Computed values

At the GGA-PBEsol level, Al₂SnTe [#122] shows a cell volume per atom of 30.0 Å³ per atom.

According to HISS, the (110) surface of AgAuPdSn [F-43m] (9.2 Å film) has a work function Φ of 4.52 eV.

At the PBEsol+DMFT level, the (100) surface of HfFe₄Ge₂ [#136] (thickness t = 6.9 Å) shows a maximum long-time d-shell magnetic moment in the paramagnetic phase of 2.499 μB and an instantaneous d-shell moment (maximum over sites) of 2.720 μB.

According to HSEsol, the (100) surface of InAl₄As₃Sb₂ [#5] (thickness t = 18.8 Å) has an ionization potential (IP) of 5.41 eV.